First-principles data

Q: What does r²SCAN give for hexagonal ordered CaCd<sub>1.5</sub>Zn<sub>0.5</sub> in P6<sub>3</sub>/mmc, No. 194?
A: The volumetric mass density is 5.67 g/cm3, the formation energy with respect to competing phases is 26 meV/atom, the cohesive energy is 1.81 eV per atom and the DOS at the Fermi level is 0.44 per eV per atom.

Q: What does HSE06 give for Ca3Mg3Sb4 in R3m?
A: The calculated band gap is 0.89 eV.